Computed values

| crystal | case | functional | closest erbium–tellurium distance, charge state -1 [angstrom] | Er dopant offset from the lattice site at q = -1 [angstrom] |
|---|---|---|---|---|
| ZnTe | Er(Zn) center | DD-RSH-CAM | 2.85 | 0.34 |